Task: estimate the r²SCAN result for NiAg₃In₂ (#164).
Answer: density 9.740 g/cm³, mean distance to the nearest neighbour 2.788 Å, lattice constant a 4.560 Å, lattice constant c 5.793 Å and mean distance from the Ag site to its 14 nearest neighbours 3.019 Å

Q: What does r²SCAN give for Al4As3Bi (P-43m)?
A: The density is 4.510 g/cm³, the mean distance to the nearest neighbour is 2.512 Å, the lattice constant a is 5.842 Å and the mean distance from the Al site to its 4 nearest neighbours is 2.532 Å.

Task: estimate the r2SCAN+rVV10 result for Tl3OCl (C2/m).
Answer: density 8.854 g/cm³, mean distance to the nearest neighbour 2.675 Å, lattice constant a 12.31 Å, lattice constant b 3.634 Å, lattice constant c 11.18 Å and β of the conventional cell 94.41 °

Task: estimate the r²SCAN result for CaReF₆ (#148).
Answer: density 4.283 g/cm³, mean distance to the nearest neighbour 1.995 Å, lattice constant a 5.566 Å, lattice constant c 14.75 Å and mean distance from the Ca site to its 6 nearest neighbours 2.251 Å

Q: What does GGA-PBEsol give for KNaLiSb (R3m)?
A: The density is 2.468 g/cm³, the mean distance to the nearest neighbour is 3.064 Å, the lattice constant a is 4.995 Å, the lattice constant c is 17.82 Å and the mean distance from the Sb site to its 6 nearest neighbours is 2.995 Å.

Q: What does GGA-PBEsol give for RbTaSI₃Cl (#1)?
A: The density is 4.769 g/cm³, the mean distance to the nearest neighbour is 2.638 Å, the lattice constant a is 4.830 Å, the lattice constant b is 7.276 Å, the lattice constant c is 7.747 Å and the mean distance from Cl to its nearest neighbour is 2.381 Å.

Task: estimate the GGA-PBEsol result for Au₂SnGeBr₆ (#148).
Answer: density 5.968 g/cm³, mean distance to the nearest neighbour 2.598 Å, lattice constant a 7.179 Å, lattice constant c 19.91 Å and mean distance from the Au site to its 6 nearest neighbours 3.275 Å

Q: What does r²SCAN give for Sc₆In₂GaS₃ (#12)?
A: The density is 4.529 g/cm³, the mean distance to the nearest neighbour is 2.658 Å, the lattice constant a is 6.173 Å, the lattice constant b is 10.70 Å, the lattice constant c is 7.669 Å and the β of the conventional cell is 105.6 °.

Task: estimate the r²SCAN result for Na₂CdSiSeTe₃ (#8).
Answer: density 4.317 g/cm³, mean distance to the nearest neighbour 2.589 Å, lattice constant a 8.308 Å, lattice constant b 8.708 Å, lattice constant c 7.373 Å and β of the conventional cell 110.8 °

As measured, GeS2 (orthorhombic, Fdd2) has a density of 2.94 g/cm³ (287 K).
Q: What does HSE give for GeS₂ (#152)?
A: The density is 3.209 g/cm³, the mean distance to the nearest neighbour is 2.227 Å, the lattice constant a is 5.913 Å, the lattice constant c is 7.010 Å and the mean distance from the S site to its 2 nearest neighbours is 2.233 Å.

Task: estimate the r²SCAN result for Hg₃S₂Te (#44).
Answer: density 7.591 g/cm³, mean distance to the nearest neighbour 2.613 Å, lattice constant a 4.349 Å, lattice constant b 13.05 Å, lattice constant c 6.115 Å and mean distance from the Hg site to its 4 nearest neighbours 2.664 Å

Q: What does r²SCAN give for Fe₅W₃ (#155)?
A: The density is 13.14 g/cm³, the mean distance to the nearest neighbour is 2.419 Å, the lattice constant a is 6.628 Å, the lattice constant c is 8.280 Å and the mean distance from the W site to its 14 nearest neighbours is 2.746 Å.

Q: What does r²SCAN give for HfTi₃Ge₂ (#107)?
A: The density is 7.630 g/cm³, the mean distance to the nearest neighbour is 2.687 Å, the lattice constant a is 3.735 Å, the lattice constant c is 14.59 Å and the mean distance from the Hf site to its 5 nearest neighbours is 2.719 Å.

Task: estimate the GGA-PBEsol result for Ba₂FeO₃ (#71).
Answer: density 6.382 g/cm³, mean distance to the nearest neighbour 2.152 Å, lattice constant a 3.911 Å, lattice constant c 12.84 Å and mean distance from the Ba site to its 7 nearest neighbours 2.737 Å

Q: What does r²SCAN give for InBi₃Ta₄O₁₆ (#1)?
A: The density is 9.056 g/cm³, the mean distance to the nearest neighbour is 1.991 Å, the lattice constant a is 5.473 Å, the lattice constant b is 7.650 Å, the lattice constant c is 7.704 Å and the mean distance from Bi to its 7 nearest neighbours is 2.449 Å.

Q: What does r²SCAN give for Mo₂IrSi₃ (#123)?
A: The density is 9.590 g/cm³, the mean distance to the nearest neighbour is 2.585 Å, the lattice constant a is 2.999 Å, the lattice constant c is 9.015 Å and the mean distance from the Mo site to its 8 nearest neighbours is 2.586 Å.

Q: What does r2SCAN+rVV10 give for ZrSnS₂Se₂ (#164)?
A: The density is 4.940 g/cm³, the mean distance to the nearest neighbour is 2.634 Å, the lattice constant a is 3.726 Å, the lattice constant c is 12.08 Å and the mean distance from the Zr site to its 6 nearest neighbours is 2.679 Å.

Q: What does GGA-PBEsol give for La₂YAlN (#123)?
A: The density is 5.617 g/cm³, the mean distance to the nearest neighbour is 2.650 Å, the lattice constant a is 5.037 Å, the lattice constant c is 4.752 Å, the mean distance from La to its 2 nearest neighbours is 2.518 Å and the mean distance from Y to its 2 nearest neighbours is 2.376 Å.

Task: estimate the HSE result for CoAgGaSe₂S (#1) (remark: not the ground state).
Answer: density 5.102 g/cm³, mean distance to the nearest neighbour 2.374 Å, lattice constant a 6.946 Å, lattice constant b 6.976 Å, lattice constant c 7.050 Å and mean distance from the Co site to its 4 nearest neighbours 2.408 Å

Q: What does r²SCAN give for Ti₃MoC₂N₂ (#65)?
A: The density is 6.146 g/cm³, the mean distance to the nearest neighbour is 2.129 Å, the lattice constant a is 6.050 Å, the lattice constant b is 8.604 Å, the lattice constant c is 3.027 Å and the mean distance from the Mo site to its 6 nearest neighbours is 2.164 Å.

Q: What does GGA-PBEsol give for Na₂MgZnAs₂ (#115)?
A: The density is 3.672 g/cm³, the mean distance to the nearest neighbour is 2.748 Å, the lattice constant a is 4.503 Å, the lattice constant c is 6.367 Å and the mean distance from the Na site to its 4 nearest neighbours is 2.758 Å.

Task: estimate the r²SCAN result for Mg3Ir2RhIn3 (P-62m).
Answer: density 9.565 g/cm³, mean distance to the nearest neighbour 2.733 Å, lattice constant a 7.595 Å, lattice constant c 3.144 Å and mean distance from the Rh site to its 11 nearest neighbours 2.791 Å

Task: estimate the GGA-PBEsol result for Mg₂HfO₄ (#55).
Answer: density 6.115 g/cm³, mean distance to the nearest neighbour 2.036 Å, lattice constant a 5.156 Å, lattice constant b 9.923 Å, lattice constant c 3.090 Å and mean distance from the Hf site to its 6 nearest neighbours 2.081 Å

Q: What does r²SCAN give for SrMn₂Cl₆ (#162)?
A: The density is 2.933 g/cm³, the mean distance to the nearest neighbour is 2.576 Å, the lattice constant a is 6.528 Å, the lattice constant c is 6.293 Å and the mean distance from the Cl site to its 2 nearest neighbours is 2.533 Å.

Q: What does r²SCAN give for SrZn2N2 (P-3m1)?
A: The density is 6.101 g/cm³, the mean distance to the nearest neighbour is 2.230 Å, the lattice constant a is 3.528 Å, the lattice constant c is 6.223 Å and the mean distance from the Zn site to its 4 nearest neighbours is 2.137 Å.

Q: What does GGA-PBEsol give for Ba₂Mg₂As₂O (#139)?
A: The density is 5.003 g/cm³, the mean distance to the nearest neighbour is 2.551 Å, the lattice constant a is 4.407 Å, the lattice constant c is 16.72 Å and the mean distance from the Mg site to its 2 nearest neighbours is 2.203 Å.

Task: estimate the r²SCAN result for LuTa₂Ru₃ (#123).
Answer: density 14.08 g/cm³, mean distance to the nearest neighbour 2.736 Å, lattice constant a 3.187 Å, lattice constant c 9.753 Å and mean distance from the Lu site to its 12 nearest neighbours 2.995 Å

Task: estimate the r²SCAN result for ZnHg₂Te₃ (#24).
Answer: density 7.927 g/cm³, mean distance to the nearest neighbour 2.787 Å, lattice constant a 4.449 Å, lattice constant b 7.869 Å, lattice constant c 20.33 Å and mean distance from Zn to its 4 nearest neighbours 2.718 Å

Task: estimate the r²SCAN result for Rb₂LiIrI₆ (#164).
Answer: density 4.773 g/cm³, mean distance to the nearest neighbour 2.951 Å, lattice constant a 8.009 Å, lattice constant c 7.088 Å and mean distance from I to its 2 nearest neighbours 2.826 Å

As measured, CuO (C2/c) has a density of 6.4 g/cm³ (293 to 298 K).
Q: What does r2SCAN+D3(BJ) give for CuO (P3221)?
A: The density is 7.199 g/cm³, the mean distance to the nearest neighbour is 1.956 Å, the lattice constant a is 2.957 Å, the lattice constant c is 7.268 Å and the mean distance from the Cu site to its 2 nearest neighbours is 1.956 Å.

Task: estimate the r²SCAN result for TiNbGa₂ (#123).
Answer: density 7.349 g/cm³, mean distance to the nearest neighbour 2.805 Å, lattice constant a 3.966 Å, lattice constant c 4.025 Å and mean distance from the Ga site to its 12 nearest neighbours 2.818 Å

When CsPbCl3 (cubic perovskite, Pm-3m) is measured, the density is 4.168 g/cm³ (323 K, X-ray density).
Task: estimate the HSE result for CsPbCl₃ (#167).
Answer: density 4.088 g/cm³, mean distance to the nearest neighbour 3.007 Å, lattice constant a 8.073 Å, lattice constant c 19.28 Å and mean distance from the Cl site to its 2 nearest neighbours 2.873 Å